Computed values

Within DFT-PBEsol, a chlorine-for-carbon substitution (Cl(C)) in Zr₂AlC MAX phase (space group P6₃/mmc) (1 out of 8) is found to have a density of states within about 0.4 eV of the Fermi level of 0.414 states/eV per atom.